Simulation summary

[HSE06 (relaxed in HSE06)] chlorine interstitial (Cl_i) in amorphous In-Zn oxide with In:Zn = 2:1, site where it relaxes to a chloride ion at charge -1, Cl bonded to Zn (2.32 Å), Zn (2.35 Å), In (2.60 Å), E_F at the conduction band bottom, against ½Cl2 (remark: a learned potential made the glass; not checked against measurements; one site in one model; includes a lasting rearrangement of the glass): formation energy (charge -1) = -0.33 eV
[RPBE on r²SCAN geometries] Ni2Al3 (space group #164), neutral vacant Al site (Va_Al), element-rich limits at μ_i = μ_i(pure element) or where a vacancy formation energy reaches zero, other compounds neglected (remark: not checked against measurements): formation energy (Ni-rich) = 1.78 eV, formation energy (Al-rich) = 2.77 eV
[HISS] H interstitial near the SiO2/4H-SiC(11-20) interface, 0.1 Å into the amorphous SiO2 from interface 1, bonded to 1 C at charge +1, bonded to 2 Si at charge -1, Fermi level at the VBM of 4H-SiC, against H2 molecules (remark: one site in one model; its depth differs with its charge; not checked against measurements): formation energy (charge -1) = 4.46 eV
[RPBE//rev-vdW-DF2] SiH2Cl* on Cl-precovered Ni-terminated δ-Ni2Si(100) (cell axes ordered b < a < c, 5.7 Cl per nm²), A = 1.05 nm² (remark: the same calculation in rev-vdW-DF2 missed its lab check on clean surfaces): formation energy (against SiH4(g), HCl(g) and H2(g)) = -1.06 eV, change in adsorption energy from the clean surface (positive if weaker) = 0.87 eV
[DD-PBE0] fluorine interstitial (F_i) in amorphous In-Zn oxide with In:Zn = 1:3, site where it relaxes to a fluoride ion in charge state -1, F coordinated to two Zn atoms at 2.03 and 2.05 Å, E_F at the CBM, relative to ½F2 (remark: a learned potential made the glass; not checked against measurements; one site in one model): formation energy (charge -1) = -3.16 eV
[r²SCAN+rVV10//rev-vdW-DF2] cyclo[CCHCHCHCHCH] adsorbed on Ru/Si-terminated CsCl-type RuSi(110) precovered with 14.4 Si per nm², A = 0.97 nm² (remark: the same calculation in rev-vdW-DF2 missed its lab check on clean surfaces; the surface itself rearranges): formation energy (against CH4(g) and H2(g)) = 6.98 eV, change in adsorption energy from the clean surface (positive if weaker) = -0.04 eV
[r²SCAN+rVV10//rev-vdW-DF2] Si-terminated MnP-type RhSi(011) (axes b < a < c) precovered with 8.8 I per nm² with adsorbed atomic H, A = 1.58 nm² (remark: the same calculation in rev-vdW-DF2 missed its lab check on clean surfaces): formation energy (against H2(g)) = -0.29 eV, change in adsorption energy from the clean surface (positive if weaker) = 0.08 eV
[DFT (r2SCAN)] N on O's site near the interface of amorphous Al2O3 on amorphous InGa3Zn2O8, 1.8 Å into the amorphous Al2O3 from interface 1, at a site bonded to 2 Al + 1 Ga, Fermi level at the VBM of amorphous InGa3Zn2O8, against N2 molecules and O2 molecules (remark: one site in one model; not checked against measurements): formation energy (charge +1) = 3.88 eV, formation energy (charge 0) = 4.74 eV, formation energy (charge -1) = 6.37 eV
[optB88-vdW//rev-vdW-DF2] SiHC(CH3)(NCH3)2 adsorbed on the Ni(111) surface (remark: the same calculation in rev-vdW-DF2 missed its lab check; some starts fell apart, so it may be short-lived): formation energy (against CH4(g), NH3(g), SiH4(g) and H2(g)) = 3.52 eV
[RPBE//rev-vdW-DF2] atomic O adsorbate on Si-terminated tetragonal WSi2(112) with a preadsorbed O density of 9.6 per nm², A = 1.24 nm² (remark: the same calculation in rev-vdW-DF2 missed its lab check on clean surfaces; the surface itself rearranges; the layer rearranges into a lower form than its reference; the layer has a lower arrangement that the search missed; the search may have missed a lower arrangement of the layer; may include a further rebuilding of the surface): formation energy (against H2O(g) and H2(g)) = -1.01 eV
[hybrid DFT (HSE06)] O vacancy holding one H in amorphous In-W oxide (In:W = 5:1), site-averaged, E_F at the CBM, relative to ½O2 and ½H2 (remark: a learned potential made the glass; not checked against measurements; single trapped electrons weren't searched, and may be lower in hybrids): formation energy (charge +1) = 3.26 eV
[rev-vdW-DF2] CH2NCH adsorbed on Al/Cu-terminated η2-CuAl(001) (axes b < c < a) (remark: this method missed its lab check): formation energy (against CH4(g), NH3(g) and H2(g)) = 2.19 eV
[hybrid DFT (HSE06)] interstitial O near the interface of Al2O3 on cation-terminated In0.5Ga0.5As(001), 0.8 Å into the In0.5Ga0.5As from interface 2, the lower cation-terminated (001) face of In0.5Ga0.5As against Al2O3, bonded to 1 As + 1 In at charge 0, bonded to 1 Ga + 2 In at charge -2, Fermi level at the VBM of In0.5Ga0.5As, against O2 molecules (remark: one site in one model; not checked against measurements): formation energy (charge 0) = -1.15 eV, formation energy (charge -1) = 0.63 eV, formation energy (charge -2) = 0.49 eV
[rev-vdW-DF2] SiH2F adsorbed on the Pt(111) surface (remark: this method missed its lab check): formation energy (against HF(g), SiH4(g) and H2(g)) = -2.44 eV
[optB88-vdW//rev-vdW-DF2] cyclo[C(CH3)(SiH)CHCHCHCH]* on ZrSi2(021), Si termination, indexed with c < a < b (remark: the same calculation in rev-vdW-DF2 missed its lab check): formation energy (against CH4(g), SiH4(g) and H2(g)) = 5.36 eV
[HISS] As vacancy near the interface of Al2O3 on As-terminated GaAs(001), 3.6 Å into the GaAs from interface 1, the upper As-terminated (001) face of GaAs against Al2O3, at a site bonded to 4 Ga, Fermi level at the VBM of GaAs, against grey As (remark: one site in one model; the defect moves or rebonds away from this site; not checked against measurements): formation energy (charge 0) = 3.58 eV